Ir-Rh compound Ir3Rh [#221]; LDA+SOC; electronic density of states near the Fermi level (within about 0.2 eV): 1.026 states/eV per atom
niobium subcarbide [#164], (10-10) biaxial strain, ε = +0.8%; MS-B86bl; electronic density of states near the Fermi level (within about 0.2 eV): 0.384 states/eV per atom; mean Fermi speed: 3.243 10⁵ m/s; elastic strain energy: 1.903 meV per atom; direction-averaged in-plane stress σip (positive for tension): 2.820 GPa
Ti2WB6 [R-3m]; rSCAN; electronic density of states near the Fermi level (within about 0.2 eV): 0.255 states/eV per atom
Hf-Zr-Zn-Ag compound HfZrZnAg [#99]; HSE06; electronic density of states near the Fermi level (within about 0.2 eV): 0.267 states/eV per atom; mean Fermi speed: 5.933 10⁵ m/s
Hf2GaSb3 [P-4m2], at 6 GPa; r²SCAN; electronic density of states near the Fermi level (within about 0.2 eV): 0.315 states/eV per atom
palladium platinum fluoride (PdPtF6) [#148], +1% strain along the [0001] axis, no transverse cell relaxation; PBEsol; electronic density of states near the Fermi level (within about 0.2 eV): 1.156 states/eV per atom; elastic strain energy: 0.245 meV per atom; applied uniaxial stress (σ > 0 for tension): 0.717 GPa
Sc-Pt-Al compound Sc3Pt2Al [#71], biaxially strained by -3% in the (001) plane, cell otherwise fixed; PBEsol; electronic density of states near the Fermi level (within about 0.2 eV): 0.614 states/eV per atom; elastic strain energy: 28.18 meV per atom; direction-averaged in-plane stress σip (positive for tension): -8.857 GPa
hcp Cd [P63/mmc], -0.75% uniaxial strain along [11-20]; PBEsol; electronic density of states near the Fermi level (within about 0.2 eV): 0.285 states/eV per atom; Drude plasma energy ħω_p averaged over directions: 8.112 eV; elastic strain energy: 0.250 meV per atom; applied uniaxial stress (σ > 0 for tension): -0.372 GPa
BaMn2BiAs [I4mm]; r²SCAN (remark: not the ground state; doubtful: it relaxed to a cell whose proportions differ from the given one's by over 8%); electronic density of states near the Fermi level (within about 0.2 eV): 0.488 states/eV per atom; spin polarisation near the Fermi level: -27.69 %; modulus of rigidity (Hill average): 19.35 GPa; VRH-averaged elastic modulus E: 49.78 GPa; stiffness matrix element C11: 73.15 GPa; stiffness matrix element C12: 16.87 GPa
hafnium ruthenium aluminum carbide (Hf4RuAlC2) [#187]; LDA; electronic density of states near the Fermi level (within about 0.2 eV): 0.535 states/eV per atom
FeNi3Al4 [P4/mmm], -1.2% biaxial strain in the (100) plane; PBEsol; electronic density of states near the Fermi level (within about 0.2 eV): 0.613 states/eV per atom; elastic strain energy: 2.577 meV per atom; direction-averaged in-plane stress σip (positive for tension): -2.627 GPa
Ti-Ir-Ag compound Ti2IrAg [#123], keeping the Sc2IrAg lattice; rMS-RPBEl; electronic density of states near the Fermi level (within about 0.2 eV): 1.012 states/eV per atom; mean Fermi speed: 2.384 10⁵ m/s
Mn-Pd compound MnPd7 [#225], keeping the MnFe7 lattice; HSE06; electronic density of states near the Fermi level (within about 0.2 eV): 0.495 states/eV per atom; spin polarisation near the Fermi level: -71.14 %; largest local magnetic moment (spin contribution): 4.358 μ_B
ZrVS3Se [P3m1], on the lattice of ZrSnS3Se; rev-vdW-DF2; electronic density of states near the Fermi level (within about 0.2 eV): 0.610 states/eV per atom; spin polarisation near the Fermi level: 88.53 %; largest local magnetic moment (spin contribution): 1.274 μ_B
Ti-Mo compound Ti3Mo2 [#166], (0001) biaxial strain, ε = +2%; HISS; electronic density of states near the Fermi level (within about 0.2 eV): 0.611 states/eV per atom; elastic strain energy: 15.03 meV per atom; direction-averaged in-plane stress σip (positive for tension): 6.945 GPa
Zr-Ga compound ZrGa7 [#225]; HSEsol (remark: doubtful); electronic density of states near the Fermi level (within about 0.2 eV): 0.435 states/eV per atom
TiAl3-type Pd3In, P = 7.5 GPa; vdW-DF2; electronic density of states near the Fermi level (within about 0.2 eV): 0.401 states/eV per atom; mean Fermi speed: 6.556 10⁵ m/s
Ir-Rh-Zn-Ga compound IrRhZnGa [#216], (110) biaxial strain, ε = +1.5%; optB86b-vdW; electronic density of states near the Fermi level (within about 0.2 eV): 0.263 states/eV per atom; mean Fermi speed: 8.583 10⁵ m/s; elastic strain energy: 6.343 meV per atom; direction-averaged in-plane stress σip (positive for tension): 5.048 GPa
ZrReSe3Te [#156], P = 4 GPa; HSE06; electronic density of states near the Fermi level (within about 0.2 eV): 0.374 states/eV per atom
SrLaCo2N2 [P-4m2]; vdW-DF-cx; electronic density of states near the Fermi level (within about 0.2 eV): 0.572 states/eV per atom
MoRu3Si2 [P4/mmm]; v2-sregTM; electronic density of states near the Fermi level (within about 0.2 eV): 0.379 states/eV per atom
W-Cu compound WCu3 [#221]; HSE03; electronic density of states near the Fermi level (within about 0.2 eV): 0.617 states/eV per atom; spin polarisation near the Fermi level: -60.66 %; largest local magnetic moment (spin contribution): 1.298 μ_B
W-Ir-Pt compound W2IrPt [#123]; LDA (remark: doubtful); electronic density of states near the Fermi level (within about 0.2 eV): 0.515 states/eV per atom; mean Fermi speed: 5.337 10⁵ m/s
Sc3TiAu4 [P4/mmm]; SOGGA; electronic density of states near the Fermi level (within about 0.2 eV): 0.862 states/eV per atom; spin polarisation near the Fermi level: 10.92 %; largest local magnetic moment (spin contribution): 0.727 μ_B